Computed values

In3AlAs4 (P-43m), Y on In's site, an ordered alloy | HSE | closest yttrium–arsenic distance, charge state 0: 2.74 Å | distance of the Y atom from the lattice site, charge 0: 0.02 Å